When Al1 P1 S1 Sn1 (space group #156) is calculated with r2SCAN+D3(BJ), the formation energy per atom is -0.5 eV atom⁻¹.
We ran MACE-MPA-0 (machine-learned potential) on Co1 Ni3 Si5 V3 (space group #160) and found that its formation energy per atom is -0.3 eV atom⁻¹.
When Au6 La2 Tl1 (space group #164) is calculated with DFT-r2SCAN, the formation energy per atom is -0.6 eV atom⁻¹.
When Mo1 Pt3 Se6 Te2 (space group #25) is calculated with rev-vdW-DF2, the formation energy per atom is -0.1 eV atom⁻¹.
When SrC6 (space group Pm-3m) is calculated with PET-OMat-S (machine-learned potential), the formation energy per atom is 1.8 eV atom⁻¹.
When As1 Ga1 In1 P1 (space group #25) is calculated with DFT-PBEsol, the formation energy per atom is -0.3 eV atom⁻¹.
We ran DFT-r2SCAN on Fe2 In1 Ti1 (space group #123) (remark: doubtful: it relaxed to a cell whose proportions differ from the given one's by over 8%) and found that its formation energy per atom is 0.0 eV atom⁻¹.
We ran N12 on Cu1 Ni2 S4 V1 (space group #111) (remark: doubtful: it includes the strain energy of another functional's geometry) and found that its formation energy per atom is -0.6 eV atom⁻¹.